VCrPt4 (Pmmm, no. 47), +3% [010] uniaxial strain, lateral dimensions fixed
functional: r²SCAN
remark: doubtful
magnetic moment per atom: 0.3 μB/atom

FePtNi (I4mm, no. 107)
functional: PBEsol+SOC
electronic DOS in a window of about ±0.2 eV centered on the Fermi energy: 0.877 states/eV per atom
maximum site-projected spin moment: 2.807 μ_B
maximum magnitude of the site-projected orbital moment: 0.060 μ_B

CuZn2Ga (Pmm2, no. 25)
functional: HSE
computed bandgap energy: 0.0 eV

TaMo2N3 (R32, no. 155)
functional: MS-B86bl
electronic DOS in a window of about ±0.2 eV centered on the Fermi energy: 0.505 states/eV per atom